Computed values

## C15 NbCo<sub>2</sub> in Fd-3m, (100) face, terminated by Nb over 2 Co and, on the other side, terminated by 2 Co over Nb
r²SCAN results
average surface energy: 2.77 J/m^2
average isotropic surface stress (positive = tensile): 2.0 N/m

## beta-Si<sub>3</sub>N<sub>4</sub> in P6<sub>3</sub>/m, point defect In<sub>Si</sub>
r²SCAN with HSE06 band edges results
remark: further charges may be stable
unpaired electron number in the q = 0 state: 1
unpaired electron number in the q = -1 state: 0.00

## NiScON in P4/mmm, (110) face, terminated by NiScON over NiScON, from the bulk band edges
r²SCAN results
VBM depth below vacuum: 3.76 eV

## Ba<sub>3</sub>Al(BO<sub>3</sub>)<sub>3</sub> in R-3, point defect Mg<sub>Al</sub>, Wyckoff position 3a (0, 0, 0)
r²SCAN with HSE06 band edges results
remark: further charges may be stable
zero-phonon line energy E<sub>ZPL</sub> for capture of an electron by the defect with charge 0: 5.11 eV
reorganization energy for electron capture by the q = 0 defect: 1.19 eV
avg. phonon energy (e⁻ capture at q = 0): 82 meV
Huang–Rhys factor S (lower bound, electron capture, q = 0): 14.4
classical barrier for nonradiative electron capture in the 0 charge state: 3.24 eV
peak emission energy E<sub>em</sub> for electron capture at charge 0 (if radiative): 3.93 eV